Simulation summary

compound & symmetry & case & theory & remark & result \\
\hline
Mo3Si & Pm-3n & Cr3Si-type structure, in shear on (011) along [100], other stresses relaxed & DFT-r2SCAN & - & normal strain ε_n across the shear plane at γ = 1.4% 0.0 %; normal strain ε_n across the shear plane at γ = 3.5% 0.0 %; normal strain ε_n across the shear plane at γ = 7% 0.2 %; normal strain ε_n across the shear plane at γ = 10.5% 0.4 %; normal strain ε_n across the shear plane at γ = 14% 0.7 %; normal strain ε_n across the shear plane at γ = 17.5% 1.1 % \\
Ru & Fm-3m & in shear on (110) along [1-10], other stresses relaxed & DFT-r2SCAN & past the first instability in r2SCAN & normal strain ε_n across the shear plane at γ = 14% 0.2 %; normal strain ε_n across the shear plane at γ = 17.5% 0.3 %; normal strain ε_n across the shear plane at γ = 21% 0.3 %; normal strain ε_n across the shear plane at γ = 24.5% 0.2 %; normal strain ε_n across the shear plane at γ = 26.4% 0.0 %; normal strain ε_n across the shear plane at γ = 28% -0.1 % \\
titanium dioxide (TiO2) & P4_2/mnm & rutile-type lattice, shear plane (010), shear direction [001], with relaxation of all other stresses & DFT-r2SCAN & - & normal strain ε_n across the shear plane at γ = 1.4% 0.0 % \\
SiO2 & P41212 & α-cristobalite structure, in shear on (011) along [100], other stresses relaxed & DFT-r2SCAN & - & normal strain ε_n across the shear plane at γ = 1.4% 0.0 %; normal strain ε_n across the shear plane at γ = 3.5% 0.0 %; normal strain ε_n across the shear plane at γ = 7% -0.2 %; normal strain ε_n across the shear plane at γ = 10.5% -0.5 %; normal strain ε_n across the shear plane at γ = 14% -0.9 %; normal strain ε_n across the shear plane at γ = 17.5% -1.4 % \\